Calculated properties

Within LAK on r2SCAN geometries, an O atom (bonded to 1 Ga and 2 Zn at 1.81 to 1.99 Å) in a-InGaZnO4 at a low density of 4.75 g/cm³ (defect-free, quenched sample 3) (remark: such values missed their lab check; a learned potential made the glass) is found to have an electric quadrupole coupling constant C_Q of the O-17 nucleus of 5.25 MHz.